DFT results

At the AM05 level, Ga substituting for Au (site 4 of 4) in Au9CuIn2 [P4/mmm] (1 in 18) shows an electronic DOS in a window of about ±0.4 eV centered on the Fermi energy of 0.287 states/eV per atom.

At the DFT (r2SCAN) level, Mg3ZnIn [C2/m] shows a lattice constant a of 10.04 Å, a lattice constant b of 4.428 Å and a c lattice constant of 9.328 Å.

At the DFT (r2SCAN) level, a (110)-oriented cubic Zn2AgSc surface [No. 216] (11.3 Å thick) shows a calculated electronic band gap of 0.0 eV.

According to DFT (r2SCAN), rhombohedral Sn4AgRh2 [No. 166] has a mean atomic volume of 21 Å³ per atom.

At the r2SCAN+SOC level, the Zr_Pd defect in delafossite CoPdO2 [No. 166] (substitution level 1/7) shows an electronic DOS in a window of about ±0.4 eV centered on the Fermi energy of 0.212 states/eV per atom.

At the SCAN+rVV10 level, Sb substituting for Mo (site 3 of 4) in TiMo7N8 [P-6m2] (14.3% Sb) shows an electronic DOS in a window of about ±0.4 eV centered on the Fermi energy of 0.334 states/eV per atom.

According to r2SCAN+D3(BJ), wurtzite-stannite HgCu2GeS4 has a calculated largest energy gap near the Fermi level of 0.417 eV and a calculated E_gap (HOMO-LUMO) of 0.417 eV. Experiment gives HgCu2GeS4 (Pmn21) a band gap of 1.6 eV (high-temperature orthorhombic).

At the DFT-PBEsol level, cubic PtRhMnMg [No. 216] shows a bulk modulus B of 161 GPa.

According to SevenNet-l3i5 (machine-learned potential), the Ni_Co defect (16-fold site) in cubic Co5Hf [No. 216] (substitution level 1/20) has a substitution energy of 0.0 eV.

According to r2SCAN+D3(BJ)-ATM, the V_Se[0] defect (site 3 of 4) in trigonal Zr2Hf3S6Se4 [No. 156] (calculated in a cell of 45 atoms) has a total magnetization of the cell of 1.957 Bohr magnetons and a largest on-site spin moment of 0.309 Bohr magnetons.

According to DFT-PBEsol, a (110)-oriented orthorhombic Al2SrBa surface [No. 63] (13.1 Å thick) has a vacuum work function of 2.8 eV.

According to hybrid DFT (HSE06), the (001) surface of SrMoO4 [P21/c] (7.0 Å film) has a calculated electronic band gap of 5.6 eV.

At the DFT-PBEsol level, a (001)-oriented cubic MnTi4Se8 surface [No. 216] (15.5 Å thick) shows a nearest-neighbor distance averaged over all atoms of 2.449 Å, a slab thickness between the outermost nuclei of 13.52 Å and a minimum atomic pair distance r_min of 2.369 Å.

According to B3PW91, a neutral Ca vacancy in CaPd3S4 [Pm-3n] (32-atom cell) (remark: doubtful) has a total magnetization of the cell of 0.250 Bohr magnetons and a largest on-site spin moment of 0.014 Bohr magnetons.

According to HSEsol, cubic Al4P3N [No. 221] has a calculated electronic band gap of 0.0 eV.

According to MS0, a sheet of rhombohedral SnGa2I6 [No. 146] (1L) (remark: doubtful: it includes the strain energy of another functional's geometry) has a ΔE_f of -0.6 eV/atom.

According to DFT-PBEsol, orthorhombic NiIr3 [No. 47] (remark: without LO-TO splitting) has a top zone-centre optical mode of 235 cm^-1.

According to PET-OMat-S (machine-learned potential), In5P3S3 [Pmm2] has a mean atomic volume of 28 Å³ per atom.

According to PBEsol+DMFT, the V_Cu[0] defect (4-fold site) in cubic ZnCu5O8 [No. 216] (calculated in a cell of 28 atoms) has a maximum long-time d-shell magnetic moment in the paramagnetic phase of 0.521 Bohr magnetons and a largest instantaneous d-shell magnetic moment of 1.069 Bohr magnetons.

At the DFT-PBEsol level, the V_Bi[0] defect in monoclinic InBi2Se4Cl [No. 12] (calculated in a cell of 24 atoms) shows an average outward breathing displacement of the defect's nearest neighbours of -0.225 Å and a maximum host-atom displacement of 1.029 Å.

According to DFT (r2SCAN), rhombohedral Hf3MgN [No. 166] has a mean atomic volume of 18 Å³ per atom.

At the DFT-PBEsol level, a (100)-oriented monoclinic Bi2In3Ba2 surface [No. 12] (17.3 Å thick) shows an electronic DOS in a window of about ±0.2 eV centered on the Fermi energy of 0.515 states/eV per atom.

According to BEEF-vdW, a (100)-oriented tetragonal GaRh2YSi surface [No. 129] (8.1 Å thick) (remark: doubtful: it includes the strain energy of another functional's geometry) has a surface formation energy of 1.5 J/m².

According to HSE12s, orthorhombic AuCaSr2 [No. 62] has an electronic DOS in a window of about ±0.4 eV centered on the Fermi energy of 0.771 states/eV per atom.